DFT results

crystal	space group	system	functional	remark	result
the reaction MoCl5* → MoCl4* + Cl* on Si-terminated tetragonal MoSi2(112) precovered with 7.3 H per nm²	-	1.24 nm² cell	RPBE//rev-vdW-DF2	the layer rearranges into a higher form than its reference, and a lower one may exist; it may split as it lands; the surface itself rearranges	barrier height from the adsorbed reactant to the transition state 0.64 eV
isolated Ru adatom on Ta(110) whose top layer contains Sn at a fraction of 1/4	-	-	transition-state theory on RPBE with r²SCAN+rVV10's prefactor	not checked against measurements; the added element's arrangement is assumed; the prefactor is assumed, and may be tenfold off	adatom-surface atom exchange rate per path at 25 °C 0.048 s⁻¹; adatom-surface atom exchange rate per path at 100 °C 27 s⁻¹; adatom-surface atom exchange rate per path at 250 °C 37000 s⁻¹; adatom-surface atom exchange rate per path at 400 °C 2e+06 s⁻¹
wurtzite-phase AlN(0001) film with top and bottom VN(001) electrodes shorted together	-	thickness 8 cation planes, B1-VN strained in plane to the ferroelectric, atomically sharp interfaces, monodomain	r²SCAN+rVV10	not checked against measurements; the electrode is strained by up to 7.3%; an electrode reconstructed	out-of-plane polarization Pz of the film's central structure, evaluated at zero field with the nonpolar layered hexagonal phase as the reference 135.4 μC/cm²; out-of-plane strain εzz in the middle of the film (vs. bulk at the same in-plane lattice constants) 0.0 %
dissociation of Mo(HCl)NCl* into MoNCl* and HCl* on Mo/N-terminated β-Mo2N(001)	-	-	rev-vdW-DF2	this method puts whole depositions too far uphill	ΔE_rxn (species adsorbed separately) -0.16 eV
single H adatom on uncoated GaN(10-10)	-	-	rev-vdW-DF2	the same calculation in r2SCAN+rVV10 missed its lab check on barriers	hopping barrier along the easiest diffusion direction 2.066 eV; adatom migration barrier for hopping in the second most favorable direction 2.267 eV
an intermediate of the gas-phase silylation Ir(acac)(CO)2 + SiHCl3 → Ir(SiCl3)(CO)2 + Hacac	-	singlet, whose only reacting bonds are the old Ir-O and the new Ir-Si; Hacac: acetylacetone (enol), acac: acetylacetonate	ωB97M-V//ωB97X-D3(BJ)	not checked against measurements	enthalpy minus the summed enthalpies of the isolated reactants, all at 298 K -65.9 kJ/mol
Mo(110) (clean surface)	-	1,3-diisopropylimidazol-2-ylidene adsorbed, 1.12 nm² periodic slab model	rev-vdW-DF2//r²SCAN+rVV10	this method missed its lab check on desorption	energy change on adsorption of the intact molecule (negative if bound) -3.52 eV
reaction Al(hfac)(CH3)2* → Al(hfac)(CH3)* + CH3* on Cu(111)	-	hfac: hexafluoroacetylacetonate	r²SCAN+rVV10//rev-vdW-DF2	this method puts whole depositions too far uphill	ΔE_rxn (species adsorbed separately) -0.43 eV
strontium zinc antimonide SrZnSb2	Pnma	r2SCAN-optimized geometry with lattice parameters b < c < a	r²SCAN	without dispersion, so weakly bound layers or chains may lie too far apart; its Fermi surface is small, so slight doping could change this greatly	average carrier speed at the Fermi level 4.14 ×10⁵ m/s
isolated system of one neutral krypton atom and one neutral lutetium atom	-	screened-to-unscreened ratio of the internuclear potential, for the lowest state found	scalar-relativistic r²SCAN	not checked against measurements	φ(r = 0.35 Å) 0.0833; φ(r = 0.4 Å) 0.0648; φ(r = 0.45 Å) 0.0513; φ(r = 0.5 Å) 0.0411; φ(r = 0.6 Å) 0.0259; φ(r = 0.7 Å) 0.0169
amorphous Al2O3 with 7.2 OH per nm²	-	tetrakis(dimethylamido)hafnium adsorbed on a full inhibitor layer of aniline (bound by aniline + OH* → C6H6N* + H2O; 4.5 per nm²), 1.11 nm² cell, gas at 10 Pa	transition-state theory on HSE06-D3(BJ)//r²SCAN+rVV10	not checked against measurements; one patch of a glass that a learned potential made; the slab has a lower form; with estimated vibrations	log10 θ_mol,eq (fractional, non-reactive) at 250 °C -8.8
the reaction Ru(EtCp)2* → Ru(EtCp)* + (EtCp)* on Ru(10-15)	-	-	harmonic transition-state theory on r²SCAN+rVV10//rev-vdW-DF2	the same calculation in rev-vdW-DF2 missed its lab check on barriers	log10(kf/s⁻¹) at 200 °C 11.6; log10(kf/s⁻¹) at 300 °C 11.8; log10(kf/s⁻¹) at 400 °C 11.9; log10 of the backward rate constant in site⁻¹ s⁻¹ at 300 °C and unit coverages -8.2; log10 of the reactive sticking coefficient at 300 °C 0.0
electron ionization of gaseous Ru(CO)(PF3) with neutral loss of Ru(PF3) to leave CO⁺ and 2 free electrons	-	-	r²SCAN-D4//ωB97X-D3(BJ)	not checked against measurements; a ground state's spin is unsure	thermodynamic energy threshold E_thr at 0 K 15.99 eV
platinum silicide	Pnma	isolated [001] nanowire with a diameter of 0.44 nm, made, wire stoichiometry Pt3Si3, 6 atoms in the 1D unit cell	RPBE on rescaled r²SCAN geometries	not checked against measurements; partly reconstructed from the ideal cut	energy ΔE above the bulk crystalline phase (T = 0 K) 1.074 eV/atom; (E − E_bulk)/A at 0 K (A the nominal surface area) 1.23 J/m2
zinc- and niobium-codoped wurtzite GaN, with 8.33% and 4.17% of cation sites occupied, respectively	-	relaxed lattice parameters and positions (zero stress), one Ga42Zn4Nb2N48 SQS, no configurational averaging	PBEsol	not checked against measurements	longitudinal sound velocity v33^D 7.64 km/s
amorphous SiO2 with 4.1 OH per nm², carrying the product of O-H* + Mo(PhEt)2 → O-Mo(PhEt)(PhEt·H)*	-	reaction Mo(PhEt)(PhEt·H)* + H2 → MoH(PhEt)(PhEt·H)* + H* (with that H on an atom that held the fragment), 1.45 nm² surface unit cell, gas-phase pressure of 10 Pa	transition-state theory on optB88-vdW//r²SCAN+rVV10	not checked against measurements; a by-product's leaving isn't counted; a lower path may exist; a product has no bond to the surface, and might desorb; a structure isn't fully relaxed; one patch of a glass that a learned potential made; other bonds change too; the precursor's own reaction is doubtful; the product can fall back, so it assumes a further step that takes 1 s; the saddle covers only part of the step; the slab has a lower form	log10 of the site-normalized net reaction rate in s⁻¹ at 150 °C, with competing channels neglected -12.1; log10 of the site-normalized net reaction rate in s⁻¹ at 250 °C, with competing channels neglected -11.8; log10 of the site-normalized net reaction rate in s⁻¹ at 350 °C, with competing channels neglected -11.6; log10 of the site-normalized net reaction rate in s⁻¹ at 450 °C, with competing channels neglected -11.5
Si(100) 2×1 with both atoms of every dimer bearing one H	-	etch step (*Si)2Si(OH)2 + OH(g) → (*Si)Si(OH)3 + *Si• (OH• breaking the Si-Si back bond; once the site has reacted with 1 H2O), in-plane supercell area: 1.18 nm2	RPBE//r²SCAN+rVV10	not checked against measurements	ΔE_rxn (separated reactants → product) -1.96 eV; energy change of reaction from isolated reactants to product, best site found -2.51 eV
fluorinated β-phase Ga2O3(010) with 11.6 F per square nanometre	-	ligand transfer F* + HCOOH → HCOO* + HF, which hands HCOO to a top Ga atom (originally bonded to 3 F and 2 O), in-plane supercell area: 1.37 nm2	ωB97M-V//r²SCAN+rVV10	r2SCAN+rVV10 missed its lab check on barriers; a lower path may exist; the barrier may be largely the molecule's release from another site; the saddle may be that of another motion; the surface is metastable, as it has a lower form	Ea from the adsorbed state 1.28 eV; ΔETS (relative to the separated reactants) -0.36 eV; reverse barrier from the adsorbed products 1.16 eV
Zr–N bond scission by HCl(aq) in the ZrF3-NHZr(OH)3 cluster model of an oxidized Zr nitride surface	-	with 3 extra waters treated explicitly, 1 mol L⁻¹ preassembled etchant, metal first coordinates the incoming group	ωB97M-V/C-PCM//B3LYP-D4	this method missed its lab check; the metal has fewer neighbors than in many solids, so may react far more easily than its film; the metal may hold too few waters; ωB97M-V's barriers on metals are below measured ones; forms with a further bridge, which can be much lower, were left out	Gibbs free energy barrier at 25 °C (largest rise from the reactants or any preceding minimum) 75.3 kJ/mol; log10 of the pseudo-first-order Eyring rate constant per bond in s⁻¹ at 25 °C and 1 mol/L preassociated etchant -0.4
initially bare Pt(111), after adsorbing 7.5 Br per nm²	-	reaction HBr(g) → Br(surface) + 1/2 H2(g), 0.80 nm² cell	r²SCAN+rVV10	this method missed its lab check; a rebuilt layer, which a real surface needn't reach; r2SCAN+rVV10's magnetism here may be an artefact	average reaction energy from zero to this coverage -0.93 eV
gas-phase reaction GaF3 + H2S → GaF2(SH) + HF	-	-	CCSD(T)//PBE0-D3(BJ)	not checked against measurements	heat of reaction at 298 K (ΔH, negative if exothermic) -24.9 kJ/mol
an O vacancy in amorphous In-Ga-Zn oxide (In:Ga:Zn = 3:1:2)	-	168-atom sample no. 3	HSE06 + transition-state theory with r²SCAN prefactors	a learned potential made the glass; not checked against measurements; corrected for the glass's own relaxation	log D (base 10, D in cm²/s) for the +2 charge state at 100 °C -20.4; log D (base 10, D in cm²/s) for the +2 charge state at 200 °C -16.3; log D (base 10, D in cm²/s) for the +2 charge state at 300 °C -13.7; log D (base 10, D in cm²/s) for the +2 charge state at 400 °C -11.8
hydroxylated monoclinic ZrO2(-111), with 4.5 bridging OH per nm²	-	bis(ethylcyclopentadienyl)ruthenium adsorbed on a full inhibitor layer of acetic acid (bound by AcOH + OH* → C2H3O2* + H2O; 4.5 per nm²), less one molecule per cell,, 1.33 nm² cell	transition-state theory on optB88-vdW//r²SCAN+rVV10	not checked against measurements; with estimated vibrations	Arrhenius Ea for molecular desorption at 250 °C 1.19 eV; decadic logarithm of the molecular desorption rate constant in s⁻¹ at 150 °C 4.1; decadic logarithm of the molecular desorption rate constant in s⁻¹ at 250 °C 6.8; decadic logarithm of the molecular desorption rate constant in s⁻¹ at 350 °C 8.6
scandium monosilicide	Cmcm	(010) slab, outer planes as cut: Sc/Sc/Si/Si at depths of 0.0/2.2/2.8/4.4 Å, axes: 4.0 × 9.9 × 3.7 Å	RPBE//rev-vdW-DF2	not checked against measurements	surface formation energy (at mid-range chemical potentials) 2.45 J/m2
monoclinic ZrO2(010) sandwiched between TiN(001) electrodes with an excess of 5.5 O atoms/nm²	-	added O atom (bonded to 6 Ti at 2.16 to 2.27 Å; 4.3 Å into the electrode from the electrode's outer plane) at O on N's site (4.3 Å into the electrode from the electrode's outer plane) in a stack	LAK ΔSCF on r²SCAN geometries	atoms' shifts narrowly missed their lab check; one small model of the interface	O 1s XPS peak position in binding energy (EF = 0, calibrated to one measured peak) 531.33 eV
underdense amorphous InGaZnO4 of density 5.53 g/cm³	-	O atom (of a hydroxyl; neighbours In at 2.10 Å (which has 6 O), In at 2.23 Å (4 O); H at 0.974 Å; 0.97 Å from the defect) at interstitial H (charge -1; as a hydroxyl; nearest metals In at 2.6 Å, In at 2.7 Å, In at 2.9 Å, Ga at 3.1 Å and In at 3.3 Å)	r²SCAN ΔSCF	a learned potential made the glass; metals trap two of the electrons, and in HSE06 such forms are almost never as stable as charge +1; without the cell's charged background, about 0.2 eV higher per unit of positive charge	oxygen 1s core-level binding energy minus its mean value in the film without defects 0.38 eV
PH3(ads) on bare cubic-phase TaN(100), distorted	-	associative (non-dissociative) adsorption at 0.65 nm⁻²	vdW-DF2	the thin slab distorts; the surface is metastable, as it has a lower form	length of the shortest adsorbate-to-surface P-Ta bond 2.68 Å
monoclinic β-Ga2O3 (C2/m) with 1.67% of the Ga atoms replaced by Al (6.3×10²⁰ cm⁻³)	-	ordered neutral dopants, site CN = 6 (O neighbors), undoped-host lattice (r2SCAN), site sym. m, w/o SOC	TASK on r²SCAN geometries	the same calculation in HSE06 missed its lab check; another form is close in energy, and other methods may prefer it	theoretical doped-minus-undoped band gap difference using the host-like band edges 0.010 eV
scandium-doped wurtzite GaN, 50% of cation sites, column-ordered along the c direction	-	variable-cell relaxation to zero stress, Ga24Sc24N48 supercell	r²SCAN	-	cell parameter a 3.380 Å; unit-cell parameter c 5.157 Å
MoO2Cl2 adsorbed on bare W(110)	-	coverage 0.88 per nm², intact	r²SCAN+rVV10	partly dissociated, with a bond stretched by over 18%; at best metastable, as a reacted form is lower in r2SCAN+rVV10	surface distortion energy 0.55 eV; adsorbate strain energy (distortion/interaction analysis) 8.20 eV; interaction energy of the deformed adsorbate and surface -13.94 eV; nonlocal correlation contribution to the adsorption energy (dispersion) -0.71 eV; ΔZPE_ads -0.01 eV; ω_max of the adsorbate (harmonic) 507 cm-1
reaction [Hg(NH3)4]²⁺ + NH3 ⇌ [Hg(NH3)5]²⁺ in aqueous solution	-	-	r²SCAN-D4/SMD//B3LYP-D4 with 12 explicit outer waters	the same calculation in ωB97M-V/SMD missed its lab check; the method's mean absolute error on like measurements is 1.9 log units	binding constant expressed as log10 K at 25 °C -0.6
4H-silicon carbide	-	La hopping between interstitial positions, path: the lowest for long-range travel within one plane, charge +3	r²SCAN	not checked against measurements	migration barrier 2.80 eV; activation volume for migration (positive when the barrier increases with pressure) -2.0 Å3; rate of change of the diffusion barrier with equibiaxial tensile strain in the (001) plane 25 meV/%; min. dE_m/dε over orientations (uniaxial stress ∥ [100], tensile ε > 0) -90 meV/%; largest (most positive) strain coefficient of the migration energy among orientations, under uniaxial tension along [100] 211 meV/%